Simulation summary

Q: What does r2SCAN meta-GGA give for Zr₆MnBi₂ (P6̄2m)?
A: The highest magnetic moment on any atom is 3.02 μB, the μ0M is 0.00 T, the magnitude of the spin polarization at the Fermi level is 0.00 % and the lowest energy among non-FM spin configurations, referenced to FM is -15 meV per magnetic atom.